{"compound": "MoSSe", "space_group": "No. 164", "system": "isolated sheet, 2-layer", "method": "SCAN", "EA [eV]": 4.67}
{"compound": "ordered In0.5Ga0.5P", "space_group": "No. 156", "system": "(11-20)-oriented surface, slab thickness = 4.0 Å", "method": "PBEsol+D3", "EA [eV]": 3.70}
{"compound": "Cd2AsI", "space_group": "No. 156", "system": "isolated sheet, 1-layer slab", "method": "PBE+D3(BJ)+SOC", "EA [eV]": 3.84}
{"compound": "AlP", "system": "(110) film, about 10 Å thick", "method": "DFT (PBEsol)", "EA [eV]": 4.81}
{"compound": "BeHgZnTe3", "space_group": "Cm", "system": "(010) surface, 4.3 Å film", "method": "PW91", "EA [eV]": 3.44}
{"compound": "antimony telluride (Sb2Te3)", "space_group": "No. 166", "system": "isolated sheet, 2-layer", "method": "PBE+D3(BJ)", "EA [eV]": 4.25}
{"compound": "orthorhombic PdS2", "space_group": "Pbca", "system": "sheet, 1 layer", "method": "rev-vdW-DF2", "EA [eV]": 4.60}
{"compound": "ordered Sn0.5Ge0.5Bi2Te4", "space_group": "No. 12", "system": "isolated sheet, 1-layer slab", "method": "r2SCAN+rVV10", "EA [eV]": 4.21}
{"compound": "ordered ZnS0.5Se0.5", "space_group": "No. 160", "system": "(11-20)-oriented surface, slab thickness = 7.8 Å", "method": "DFT (PBE)", "EA [eV]": 3.59}
{"compound": "rutile (titanium dioxide)", "system": "(001)-oriented surface, slab thickness = 11.7 Å", "method": "r2SCAN meta-GGA", "EA [eV]": 3.70, "experiment": "TiO2 (rutile, P42/mnm): electron affinity = 4 eV (single crystal, vacuum-reduced n-type, derived using Au work function 4.9 eV, Au Schottky barrier height)"}
{"compound": "akimotoite (magnesium metasilicate)", "system": "(0001)-oriented surface, slab thickness = 4.6 Å", "method": "TPSS", "EA [eV]": 1.05}
{"compound": "Sb4S3SeTe2", "system": "sheet", "method": "r2SCAN meta-GGA", "remark": "doubtful", "EA [eV]": 4.42}
{"compound": "SnSi2CGe2", "space_group": "Imm2", "system": "(100) surface, 3.8 Å film", "method": "WC", "EA [eV]": 4.05}
{"compound": "ordered Sn0.5Ge0.5SSe", "space_group": "No. 8", "system": "isolated sheet, 2-layer", "method": "HSE06@PBE", "remark": "doubtful: the step to a band edge, which was taken from another method's bands, may not hold here", "EA [eV]": 5.39}
{"compound": "Ga2NP", "space_group": "P3m1", "system": "(11-20) surface, 5.3 Å film", "method": "DFT-LDA", "EA [eV]": 4.74}
{"compound": "epsilon-indium sulfide", "system": "(0001)-oriented surface, slab thickness = 8.8 Å", "method": "DFT (PBEsol)", "EA [eV]": 5.09}
{"compound": "HfZrO4", "system": "(001) film, about 8 Å thick ({101} on the underlying tetragonal axes)", "method": "RPBE", "EA [eV]": 2.73}
{"compound": "orthorhombic bismuth selenide", "system": "(001)-oriented surface, slab thickness = 17.1 Å", "method": "DFT (PBE)", "EA [eV]": 4.30}
{"compound": "magnesium orthostannate (Mg2SnO4)", "space_group": "No. 55", "system": "(100)-oriented surface, slab thickness = 7.8 Å", "method": "PBE+D3", "EA [eV]": 4.85}
{"compound": "ordered W0.5Mo0.5Te2", "space_group": "No. 59", "system": "isolated sheet, 2-layer", "method": "HSE06@PBE", "EA [eV]": 3.42}
{"compound": "silicon carbide (SiC)", "space_group": "No. 187", "system": "(11-20)-oriented surface, slab thickness = 10.8 Å", "method": "DFT (PBEsol)", "EA [eV]": 4.45, "experiment": "SiC (phase not stated): electron affinity = 4 eV"}
{"compound": "Ga2AlSb3", "space_group": "P3m1", "system": "(11-20) surface, 8.8 Å film", "method": "HSE06@PBE", "EA [eV]": 3.70}
{"compound": "Be3MgO4", "space_group": "No. 8", "system": "(010)-oriented surface, slab thickness = 7.1 Å", "method": "PW91", "EA [eV]": 1.98}
{"compound": "Bi2O2Se", "space_group": "I4/mmm", "system": "(101) surface, 7.5 Å film", "method": "DFT (PBE)", "EA [eV]": 3.04}